First-principles data

Compound & Space group & Method & Largest spin moment on one atom [μB] \\
\hline
MoVS4 & P-6m2 & HISS & 1.132 \\